r2SCAN gives Hf₄Ta₂PbB₈Bi (space group No. 44) a crystallographic density D_x of 11.75 g cm⁻³, an E_coh of 6.77 eV atom⁻¹ and a N(E_F) of 0.245 per eV per atom.
r2SCAN predicts that the tin oxide Sn₅O₆ (space group No. 4) has a crystallographic density D_x of 5.58 g cm⁻³, a signed distance to the hull of all other phases (positive above) of 33 meV atom⁻¹ and an E_coh of 4.53 eV atom⁻¹.